crystal  space group  case  functional  remark  E_form [eV]
RuCoAl2  P4/mmm  neutral Al-on-Ru antisite, 32-atom cell, from the pure elements  PBEsol  -  0.55
monoclinic Ga2Al2GeO8  C2/m  neutral O-site vacancy (VO) (next to 1 Al and 2 Ga), vs. pure elements, 39 atoms/cell  PBEsol  -  3.99
triclinic Na7Al3O8  P-1  neutral Al-site vacancy (VAl) (site 3 of 3), vs. pure elements, 36 atoms/cell  r2SCAN  -  12.18
trigonal In2AlAs3  P3m1  neutral Al-site vacancy (VAl) (site 1 of 2), vs. pure elements, 48 atoms/cell  PBE  -  3.58
Na2NbSbO6  R3  neutral Sb-on-Nb antisite, 40-atom cell, from the pure elements  WC  doubtful: it includes the strain energy of another functional's geometry  4.09
rhombohedral ordered Ga0.5Al0.5Sb  R3m  neutral Al antisite on the Ga site (AlGa), vs. pure elements, 28 atoms/cell  PET-MAD-S 1.6+D3(BJ) (machine-learned potential)  -  -0.01
In5P4As  Cm  neutral Cu interstitial, 30-atom cell, from the pure elements  PBE+D3  doubtful: it includes the strain energy of another functional's geometry  1.86
MnSe  R-3m  neutral Se interstitial, 28-atom cell, Se-rich  PET-OMat-S (machine-learned potential)  -  1.93
trigonal ordered In0.5Ga0.5N  P3m1  neutral Ga self-interstitial (Ga_{i}), vs. pure elements, 48 atoms/cell  MACE-MPA-0 (machine-learned potential)  -  3.74
trigonal Pb2SnSe3  P-3m1  neutral Pb-site vacancy (VPb), vs. pure elements, 24 atoms/cell  PET-OMat-S (machine-learned potential)  -  1.35
rhombohedral InAlS3  R-3  neutral In-site vacancy (VIn), vs. pure elements, 30 atoms/cell  WC  doubtful: it includes the strain energy of another functional's geometry  5.07
In4TeSe2S  R3m  neutral Se-on-Te antisite, 32-atom cell, from the pure elements  PBE+D3(BJ)  doubtful  -0.56
ZnCdC2O6  R-3  neutral C vacancy, 40-atom cell, from the pure elements  MACE-MPA-0+D3(BJ) (machine-learned potential)  -  9.07
orthorhombic ordered GaP0.75As0.25  Amm2  neutral Ga-site vacancy (VGa) (next to 4 P), vs. pure elements, 32 atoms/cell  PBE  -  4.21
ZrTe5  Cmcm  neutral Zr interstitial, 36-atom cell, Te-rich  MACE-MPA-0+D3(BJ) (machine-learned potential)  -  2.51
rhombohedral perovskite LaGaO3  -  neutral La-site vacancy (VLa), vs. pure elements, 30 atoms/cell  MACE-MPA-0 (machine-learned potential)  -  11.43
TaSnS2  P63/mmc  neutral C interstitial, 32-atom cell, from the pure elements  PBE  -  3.03
trigonal ordered AlAs0.5Sb0.5  P3m1  neutral As antisite on the Sb site (AsSb) (site 3 of 3), vs. pure elements, 48 atoms/cell  LDA  doubtful: it includes the strain energy of another functional's geometry  -0.60
rhombohedral TiCrC2  R-3m  neutral Cr-site vacancy (VCr), vs. pure elements, 28 atoms/cell  PET-OMat-S (machine-learned potential)  -  4.39
tetragonal TiNiSi2  P4/mmm  neutral Ti-site vacancy (VTi), vs. pure elements, 32 atoms/cell  PBE  doubtful: it includes the strain energy of another functional's geometry  1.29
tetragonal HfZrCu2Si4  P4mm  neutral Si-site vacancy (VSi) (site 3 of 3), vs. pure elements, 32 atoms/cell  PBE  -  2.22
cubic Sr4SiIBr3  P-43m  neutral Br antisite on the Si site (BrSi), vs. pure elements, 36 atoms/cell  revPBE  doubtful: it includes the strain energy of another functional's geometry  -2.30
cubic Mg2Ge  -  neutral B interstitial defect (B_{i}), Mg-rich case, periodic cell with 24 atoms  PBE  doubtful: it includes the strain energy of another functional's geometry  3.08
HfGeO4  Cmmm  neutral Ge vacancy, 24-atom cell, from the pure elements  MACE-MPA-0 (machine-learned potential)  -  10.16